| Crystal | Symmetry | Method | Result |
|---|---|---|---|
| Au8In2Si | Cm | r2SCAN meta-GGA | electric field gradient V_zz at In -6.27 ×10²¹ V/m²; asymmetry parameter of the electric field gradient at In 0.57; In NQCC (absolute value) 117 MHz; max. NQR freq. (In) 19.0 MHz; electric field gradient V_zz at Si 1.95 ×10²¹ V/m²; asymmetry parameter of the electric field gradient at Si 0.87 |
| AgHg₄F₁₀ | C2/m | r2SCAN meta-GGA | electric field gradient V_zz at Ag 17.3 ×10²¹ V/m²; asymmetry parameter of the electric field gradient at Ag 0.37 |
| Li₄PdSnO₆ | C2 | r2SCAN meta-GGA | electric field gradient V_zz at Sn 3.42 ×10²¹ V/m²; asymmetry parameter of the electric field gradient at Sn 0.32 |
| Sr₂RhZn₅ | I4mm | r2SCAN meta-GGA | electric field gradient V_zz at Sr -10.9 ×10²¹ V/m²; asymmetry parameter of the electric field gradient at Sr 0.91; Sr NQCC (absolute value) 80.2 MHz; max. NQR freq. (Sr) 12.4 MHz; electric field gradient V_zz at Rh 1.64 ×10²¹ V/m²; asymmetry parameter of the electric field gradient at Rh 0.00 |
| Gd₃Pt₂In₃ | P-62m | r2SCAN meta-GGA | electric field gradient V_zz at Gd 11.7 ×10²¹ V/m²; asymmetry parameter of the electric field gradient at Gd 0.13; Gd NQCC (absolute value) 359 MHz; max. NQR freq. (Gd) 180 MHz; electric field gradient V_zz at In -10.2 ×10²¹ V/m²; asymmetry parameter of the electric field gradient at In 0.48 |
| V₂Mo₄Ga₃C₃ | C2/c | r2SCAN meta-GGA | electric field gradient V_zz at V 1.16 ×10²¹ V/m²; asymmetry parameter of the electric field gradient at V 0.08; V NQCC (absolute value) 1.46 MHz; max. NQR freq. (V) 0.313 MHz |
| NiPS | Pbcn | r2SCAN+rVV10 | electric field gradient V_zz at Ni -10.7 ×10²¹ V/m²; asymmetry parameter of the electric field gradient at Ni 0.02; Ni NQCC (absolute value) 41.9 MHz; max. NQR freq. (Ni) 20.9 MHz; electric field gradient V_zz at P -8.17 ×10²¹ V/m²; asymmetry parameter of the electric field gradient at P 0.94 |
| Rb2NaPdF6 | I4/mmm | r2SCAN meta-GGA | electric field gradient V_zz at Rb 1.41 ×10²¹ V/m²; asymmetry parameter of the electric field gradient at Rb 0.00; Rb NQCC (absolute value) 4.55 MHz; max. NQR freq. (Rb) 2.28 MHz; electric field gradient V_zz at Na -0.73 ×10²¹ V/m²; asymmetry parameter of the electric field gradient at Na 0.00 |
| SrSnOTe | Pnma | r2SCAN+rVV10 | electric field gradient V_zz at Sr 5.97 ×10²¹ V/m²; asymmetry parameter of the electric field gradient at Sr 0.74; Sr NQCC (absolute value) 44.0 MHz; max. NQR freq. (Sr) 7.00 MHz; electric field gradient V_zz at Sn -26.5 ×10²¹ V/m²; asymmetry parameter of the electric field gradient at Sn 0.04 |
| Ag₂ZrSn | P4/mmm | r2SCAN meta-GGA | electric field gradient V_zz at Ag 4.09 ×10²¹ V/m²; asymmetry parameter of the electric field gradient at Ag 0.03; electric field gradient V_zz at Zr 3.35 ×10²¹ V/m²; asymmetry parameter of the electric field gradient at Zr 0.00; Zr NQCC (absolute value) 14.3 MHz; max. NQR freq. (Zr) 4.28 MHz |
| NiRu₃P₄ | Pm | r2SCAN meta-GGA | electric field gradient V_zz at Ni 2.25 ×10²¹ V/m²; asymmetry parameter of the electric field gradient at Ni 0.66; Ni NQCC (absolute value) 8.82 MHz; max. NQR freq. (Ni) 4.72 MHz |
| C19H12BrN | P-1 | r2SCAN+rVV10 | electric field gradient V_zz at N -9.61 ×10²¹ V/m²; asymmetry parameter of the electric field gradient at N 0.20; N NQCC (absolute value) 4.75 MHz; max. NQR freq. (N) 3.80 MHz; electric field gradient V_zz at Br 72.6 ×10²¹ V/m²; asymmetry parameter of the electric field gradient at Br 0.09 |
| SrSnI₄ | C2/m | r2SCAN+rVV10 | electric field gradient V_zz at Sr 1.10 ×10²¹ V/m²; asymmetry parameter of the electric field gradient at Sr 0.48; Sr NQCC (absolute value) 8.09 MHz; max. NQR freq. (Sr) 1.32 MHz; electric field gradient V_zz at Sn 0.97 ×10²¹ V/m²; asymmetry parameter of the electric field gradient at Sn 0.45 |
| zinc germanium diarsenide (ZnGeAs₂) | R3m | r2SCAN meta-GGA | electric field gradient V_zz at Zn 6.62 ×10²¹ V/m²; asymmetry parameter of the electric field gradient at Zn 0.00; Zn NQCC (absolute value) 19.5 MHz; max. NQR freq. (Zn) 5.85 MHz; electric field gradient V_zz at Ge -7.72 ×10²¹ V/m²; asymmetry parameter of the electric field gradient at Ge 0.00 |
| Ti₃PdN | Imma | r2SCAN meta-GGA | electric field gradient V_zz at N -0.18 ×10²¹ V/m²; asymmetry parameter of the electric field gradient at N 0.62; N NQCC (absolute value) 0.088 MHz; max. NQR freq. (N) 0.080 MHz |
| Ti₂FeRu₄RhB₂ | P2/m | r2SCAN meta-GGA | electric field gradient V_zz at Rh 4.95 ×10²¹ V/m²; asymmetry parameter of the electric field gradient at Rh 0.52 |
| PbInCrF₆ | P-31c | r2SCAN+U | electric field gradient V_zz at Cr 0.35 ×10²¹ V/m²; asymmetry parameter of the electric field gradient at Cr 0.00; Cr NQCC (absolute value) 1.29 MHz; max. NQR freq. (Cr) 0.643 MHz; electric field gradient V_zz at F 8.78 ×10²¹ V/m²; asymmetry parameter of the electric field gradient at F 0.34 |
| La₃Ga₂Sn₃ | Cmcm | r2SCAN meta-GGA | electric field gradient V_zz at Ga 4.28 ×10²¹ V/m²; asymmetry parameter of the electric field gradient at Ga 0.53; Ga NQCC (absolute value) 17.7 MHz; max. NQR freq. (Ga) 9.26 MHz |
| Cr₃Rh₄Ir | I4/mmm | r2SCAN meta-GGA | electric field gradient V_zz at Rh -2.15 ×10²¹ V/m²; asymmetry parameter of the electric field gradient at Rh 0.51 |
| SbO(SO₄) | P-1 | r2SCAN meta-GGA | electric field gradient V_zz at S -2.46 ×10²¹ V/m²; asymmetry parameter of the electric field gradient at S 0.79; S NQCC (absolute value) 4.13 MHz; max. NQR freq. (S) 2.27 MHz |
| ScInO3 | P63/mmc | r2SCAN meta-GGA | electric field gradient V_zz at Sc -2.02 ×10²¹ V/m²; asymmetry parameter of the electric field gradient at Sc 0.00; Sc NQCC (absolute value) 10.8 MHz; max. NQR freq. (Sc) 2.31 MHz; electric field gradient V_zz at In 10.4 ×10²¹ V/m²; asymmetry parameter of the electric field gradient at In 0.00 |
| Sc3Zn4Sn2 | C2/m | r2SCAN meta-GGA | electric field gradient V_zz at Sn 4.18 ×10²¹ V/m²; asymmetry parameter of the electric field gradient at Sn 0.08 |
| CaMg₂Ge₂ | P4/nmm | r2SCAN meta-GGA | electric field gradient V_zz at Ca 0.85 ×10²¹ V/m²; asymmetry parameter of the electric field gradient at Ca 0.00; Ca NQCC (absolute value) 0.835 MHz; max. NQR freq. (Ca) 0.179 MHz |
| TiVMo₄ | C2/m | r2SCAN meta-GGA | electric field gradient V_zz at Ti 0.45 ×10²¹ V/m²; asymmetry parameter of the electric field gradient at Ti 0.16; Ti NQCC (absolute value) 2.70 MHz; max. NQR freq. (Ti) 0.576 MHz; electric field gradient V_zz at V -0.46 ×10²¹ V/m²; asymmetry parameter of the electric field gradient at V 0.61 |